compound	symmetry	system	theory	result
BeCu2SiS4	I-42m	+2% biaxial strain in the (100) plane	PBEsol	energy relative to the unstrained cell 4.823 meV/atom; mean in-plane stress, positive in tension 2.340 GPa
CdHgSTe	Cm, no. 8	[010], [001] shear strain component = +3.6%	PBEsol	energy relative to the unstrained cell 1.886 meV/atom; shear stress 0.572 GPa
zinc-blende magnesium telluride	-	under uniaxial strain of +1% in the [110] direction	PBEsol	energy relative to the unstrained cell 0.328 meV/atom; uniaxial stress, positive in tension 0.322 GPa
In₃AlAs₂Sb₂	Cmm2, no. 35	+1% [010] uniaxial strain, lateral dimensions fixed	BEEF-vdW	energy relative to the unstrained cell 0.770 meV/atom; uniaxial stress, positive in tension 0.771 GPa
TaPt	Cmcm, no. 63	-1.5% (010) biaxial strain	PET-OMAD-S (machine-learned potential)	energy relative to the unstrained cell 8.937 meV/atom; mean in-plane stress, positive in tension -6.018 GPa
KGeO₆I	P312, no. 149	under uniaxial strain of +2.4% in the [11̄00] direction	optB86b-vdW	energy relative to the unstrained cell 3.461 meV/atom; uniaxial stress, positive in tension 3.235 GPa
ilmenite-type sodium niobate	R3̄, no. 148	+1% (0001) biaxial strain	SevenNet-l3i5 (machine-learned potential)	energy relative to the unstrained cell 2.122 meV/atom; mean in-plane stress, positive in tension 2.504 GPa
zinc sulfide	R3m, no. 160	under biaxial strain of +4.5% in the (0001) plane, other dimensions fixed	PET-OMAD-S (machine-learned potential)	energy relative to the unstrained cell 39.86 meV/atom; mean in-plane stress, positive in tension 6.702 GPa
Ga₃TeSe₂	Cm, no. 8	-0.5% (001) biaxial strain	PET-OMAD-S+D3(BJ) (machine-learned potential)	energy relative to the unstrained cell 0.300 meV/atom; mean in-plane stress, positive in tension -0.392 GPa
Ba₄PbO₅	I4, no. 79	+1% (001) biaxial strain	PBEsol	energy relative to the unstrained cell 1.684 meV/atom; mean in-plane stress, positive in tension 1.321 GPa
SrMgZn₂F₈	Cmmm, no. 65	+0.8% (001) biaxial strain	PET-MAD-S 1.6 (machine-learned potential)	energy relative to the unstrained cell 0.749 meV/atom; mean in-plane stress, positive in tension 1.131 GPa
AlB2-type hafnium diboride	-	+3% [112̄0] uniaxial strain, lateral dimensions fixed	PET-OMAD-S (machine-learned potential)	energy relative to the unstrained cell 14.59 meV/atom; uniaxial stress, positive in tension 15.45 GPa